First-principles data

According to HSE, La on Al's site next to interstitial Cu in alpha-Al2O3 [R-3c] (charge +3, spin 1, about C1 symmetry, nucleus: O with 1 Cu at 1.92 Å and 4 Al at 1.93 to 2.14 Å, 1.92 Å from the atom with the most spin) has an isotropic ¹⁷O hyperfine constant A<sub>iso</sub> of -18.5 MHz, a ¹⁷O dipolar hyperfine coupling T (A∥ = a<sub>iso</sub> + 2T) of -14.4 MHz, a local spin population from Voronoi analysis of 0.151 electrons, a local s-channel spin population (PAW-sphere projection) of 0.005 electrons and a l = 1 component of the spin population in the atom's PAW sphere of 0.133 electrons.

At the r2SCAN on HSE06 geometries level, C on O's site next to Sc on Zr's site in monoclinic ZrO2 [P21/c] (charge 0, spin 1/2, on the O site with 3 Zr at a mean 2.09 Å, about C1 symmetry, nucleus: O with 3 Zr at 2.01 to 2.11 Å, 2.82 Å from the atom with the most spin) (remark: this charge is never the stable one; in a test radical the isotropic part was over 25% off the all-electron value) shows an isotropic ¹⁷O hyperfine constant A<sub>iso</sub> of -6.66 MHz and a ¹⁷O dipolar hyperfine coupling T (A∥ = a<sub>iso</sub> + 2T) of -2.32 MHz.

At the r2SCAN on HSE06 geometries level, Sc on Hf's site next to Y on Zr's site in HfZrO4 [Pc] (polar orthorhombic phase, Hf and Zr in alternate (001) planes, charge -1, spin 1/2, about C1 symmetry, nucleus: O with 1 Hf at 2.04 Å, 1 Sc at 2.16 Å and 1 Zr at 2.16 Å, 2.73 Å from the atom with the most spin) (remark: this charge is never the stable one; in a test radical the isotropic part was over 25% off the all-electron value) shows an isotropic ¹⁷O hyperfine constant A<sub>iso</sub> of -11.3 MHz and a ¹⁷O dipolar hyperfine coupling T (A∥ = a<sub>iso</sub> + 2T) of -10.6 MHz.

At the DD-PBE0 on HSE06 geometries level, Tc on the Hf site in baddeleyite-type HfO<sub>2</sub> (charge +1, spin 1, about C1 symmetry, nucleus: O with 1 Tc at 2.13 Å, 3 Hf at 2.19 to 2.27 Å and 2 O at 2.42 to 2.44 Å, 2.13 Å from the atom with the most spin) shows an isotropic ¹⁷O hyperfine constant A<sub>iso</sub> of 1.89 MHz, a ¹⁷O dipolar hyperfine coupling T (A∥ = a<sub>iso</sub> + 2T) of 3.31 MHz, an eQV_zz/h at the ¹⁷O nucleus of -4.29 MHz and a local spin population from Voronoi analysis of -0.002 electrons.

According to PBEsol on HSE06 geometries, a defect pair of Al on the Ge site and Ga on the Ge site in rutile GeO<sub>2</sub> [P4<sub>2</sub>/mnm, tetragonal] (charge -1, spin 1/2, about Cs symmetry, nucleus: O with 3 Ge at 1.89 to 1.90 Å, 2.64 Å from the atom with the most spin, mean of 2 alike) has an isotropic ¹⁷O hyperfine constant A<sub>iso</sub> of -1.61 MHz, a ¹⁷O dipolar hyperfine coupling T (A∥ = a<sub>iso</sub> + 2T) of -5.30 MHz, an eQV_zz/h at the ¹⁷O nucleus of 7.20 MHz and a local spin population from Voronoi analysis of 0.030 electrons.

At the PBEsol on HSE06 geometries level, Y on the Sn site in rutile SnO<sub>2</sub> [P4<sub>2</sub>/mnm, tetragonal] (charge +1, spin 1, about C2v symmetry, nucleus: O with 2 Sn at 2.04 Å and 1 Y at 2.18 Å, 3.01 Å from the atom with the most spin, mean of 2 alike) (remark: not a gapped ground state in this method) shows an isotropic ¹⁷O hyperfine constant A<sub>iso</sub> of -1.02 MHz, a ¹⁷O dipolar hyperfine coupling T (A∥ = a<sub>iso</sub> + 2T) of -2.66 MHz and a local spin population from Voronoi analysis of 0.044 electrons.

According to HSE, Zr on the Mg site in MgO [Fm-3m, cubic] (charge 0, spin 1, about D4h symmetry, nucleus: O with 5 Mg at 2.02 to 2.14 Å and 1 Zr at 2.21 Å, 2.21 Å from the atom with the most spin, mean of 4 alike) has an isotropic ¹⁷O hyperfine constant A<sub>iso</sub> of 0.43 MHz, a ¹⁷O dipolar hyperfine coupling T (A∥ = a<sub>iso</sub> + 2T) of -3.39 MHz, an eQV_zz/h at the ¹⁷O nucleus of -1.07 MHz, an EFG asymmetry parameter η of 0.16, a local spin population from Voronoi analysis of 0.065 electrons and a l = 1 component of the spin population in the atom's PAW sphere of 0.015 electrons.

According to r2SCAN on HSE06 geometries, a defect pair of C on the Si site and Zr on the Si site in alpha-quartz SiO<sub>2</sub> (charge +1, spin 1/2, about C1 symmetry, nucleus: O with 2 Si at 1.60 to 1.63 Å, 2.52 Å from the atom with the most spin) (remark: in a test radical the isotropic part was over 25% off the all-electron value) has an isotropic ¹⁷O hyperfine constant A<sub>iso</sub> of -6.72 MHz and a ¹⁷O dipolar hyperfine coupling T (A∥ = a<sub>iso</sub> + 2T) of -15.0 MHz.